## Ag2InSbSe4 in I-4m2, tetragonal, -0.5% biaxial strain in the (001) plane
DFT-PBEsol results
density of states within about 0.2 eV of the Fermi level: 0.267 states/eV per atom
energy relative to the unstrained cell: 0.586 meV/atom
mean in-plane stress, positive in tension: -0.804 GPa